Simulation summary

GW (G₀W₀@PBE) gives ordered In0.5Al0.5N [#156] (ε_[0001] = +1.5%, uniaxial) a computed band gap of 1.62 eV. Measurements on In0.5Al0.5N (alloy, wurtzite, P63mc) find an optical gap of 2.56 eV (film, sputtered on sapphire, degenerate n-type 10^20-10^21 cm-3, Burstein-Moss shifted).
SevenNet-0 (machine-learned potential) predicts that C2 Si1 Zr1 [#156] has a volume of 13.3 Å³/atom.